Simulation summary

| Compound | Symmetry | System | Theory | Remark | Formation energy [eV] |
|---|---|---|---|---|---|
| tetragonal ordered MgSn0.5Si0.5N2 | I-4 | neutral Mg-site vacancy (VMg) (site 2 of 2), 40 atoms per supercell, pure elements as reference | DFT-PBEsol | doubtful: it includes the strain energy of another functional's geometry | 6.14 |
| rhombohedral ordered InAl0.75Ga0.25Se3 | R3 | neutral Ga on the In site (GaIn) (site 2 of 4), 40 atoms per supercell, pure elements as reference | DFT (LDA) | doubtful: it includes the strain energy of another functional's geometry | 0.37 |
| hexagonal Al5 Mo1 | P6_322 | neutral Al-site vacancy (VAl) (site 2 of 3), 48-atom simulation cell, Mo-rich chemical potentials | DFT-PBEsol | doubtful | 1.71 |
| 6H-zinc sulfide | P6_3mc | neutral S-site vacancy (VS) (site 2 of 3), 36-atom simulation cell, Zn-rich chemical potentials | PW91 | doubtful: it includes the strain energy of another functional's geometry | 2.12 |
| trigonal ordered Mg0.125Cd0.375Zn0.5O | P3m1 | neutral Mg on the Zn site (MgZn) (site 2 of 2), 32 atoms per supercell, pure elements as reference | SevenNet-l3i5 (machine-learned potential) | - | -2.37 |
| SnGe | Pmma | neutral Ge vacancy, 32-atom cell, Ge-rich | DFT-PBE | - | 1.44 |
| tetragonal Ba1 In4 Si3 | P4/mmm | neutral Si-site vacancy (VSi) (5-fold site), 32 atoms per supercell, pure elements as reference | DFT (LDA) | doubtful: it includes the strain energy of another functional's geometry | 0.19 |
| trigonal Al1 In2 P3 | P3m1 | neutral Al-site vacancy (VAl), 24 atoms per supercell, pure elements as reference | DFT-PBE | doubtful | 4.50 |
| rhombohedral B1 Cr2 La1 O6 | R32 | neutral Cr on the La site (CrLa), 40 atoms per supercell, pure elements as reference | MS2 | doubtful: it includes the strain energy of another functional's geometry | 2.98 |
| PbSiGe2 | R3m | neutral Ge vacancy (next to 3 Pb and 1 Si), 28-atom cell, from the pure elements | DFT (LDA) | doubtful: it includes the strain energy of another functional's geometry | 0.13 |
| trigonal C1 N1 Nb2 | P-3m1 | neutral N-site vacancy (VN) (site 2 of 2), 48 atoms per supercell, pure elements as reference | DFT-PBE | doubtful: it includes the strain energy of another functional's geometry | 2.74 |
| ZrNi2 | Fd-3m | neutral Zr-on-Ni antisite, 24-atom cell, Ni-rich | MACE-MPA-0 (machine-learned potential) | - | 2.50 |
| GeSi2 | I-4m2 | neutral Ge vacancy, 30-atom cell, Si-rich | DFT-PBE | doubtful: it includes the strain energy of another functional's geometry | 3.21 |
| NaAgTe | P4/nmm | neutral Na vacancy, 24-atom cell, from the pure elements | SevenNet-l3i5 (machine-learned potential) | - | 1.55 |
| SrIn2P2 | P63/mmc | neutral Li interstitial, 30-atom cell, from the pure elements | PET-OMat-S (machine-learned potential) | - | -0.39 |
| hexagonal Se1 Sr3 Te2 | P-6m2 | neutral Sr-site vacancy (VSr) (next to 6 Te), 24 atoms per supercell, pure elements as reference | DFT-PBEsol | doubtful | 5.51 |
| WZ indium phosphide | - | neutral In-site vacancy (VIn), 36-atom simulation cell, In-rich chemical potentials | SevenNet-l3i5+D3(BJ) (machine-learned potential) | - | 3.10 |
| orthorhombic Mo1 Si6 W2 | C222 | neutral W-site vacancy (VW), 36 atoms per supercell, pure elements as reference | DFT-PBE | doubtful: it includes the strain energy of another functional's geometry | 2.17 |
| tetragonal As1 In1 Ni6 | P4/mmm | neutral Ni-site vacancy (VNi) (next to 4 As and 8 Ni), 32 atoms per supercell, pure elements as reference | MACE-MPA-0 (machine-learned potential) | - | 0.45 |
| monoclinic Al2 N7 Sc4 Y1 | Cm | neutral Y on the Sc site (YSc) (site 2 of 4), 42 atoms per supercell, pure elements as reference | RPBE | doubtful: it includes the strain energy of another functional's geometry | 0.93 |
| orthorhombic C1 Ge1 Si2 | Pmn2_1 | neutral Si on the C site (SiC), 32 atoms per supercell, pure elements as reference | PET-MAD-S 1.6 (machine-learned potential) | - | 0.25 |
| tetragonal magnesium oxide | P4_2/mnm | neutral H interstitial defect (H_{i}), 32-atom simulation cell, Mg-rich chemical potentials | DFT (LDA) | - | 2.10 |
| Cs3Rb2Br2I3 | I4/mmm | neutral Br-on-I antisite (next to 2 Cs and 4 Rb), 30-atom cell, from the pure elements | rVV10 | doubtful: it includes the strain energy of another functional's geometry | -0.37 |
| hexagonal Nb1 Te4 W1 | P-6m2 | neutral O interstitial defect (O_{i}), 24 atoms per supercell, pure elements as reference | rev-vdW-DF2 | - | -0.76 |